orthorhombic NbIrSe4 [Pmn21, #31] / HSE06 / calculated VBM–CBM gap 0.53 eV